r²SCAN+rVV10 predicts that the reaction Hf(NMe2)4 → C8H23HfN4* + H* (by C-H scission; Hf(NMe2)4 = tetrakis(dimethylamido)hafnium) at a full inhibitor layer of CF3C2H4SH (bound by CF3C2H4SH → C3H4SF3* + ½ H2; 6.1 per nm²), less one molecule per cell, on clean W(110) surface (1.48 nm² cell) (remark: the reference layer relaxed to a lower form) has a Bader charge of the reacting W atom at the transition state of 0.16 e, a Bader charge of the reacting C atom at the transition state of 0.56 e and a Bader charge of the reacting H atom at the transition state of -0.27 e.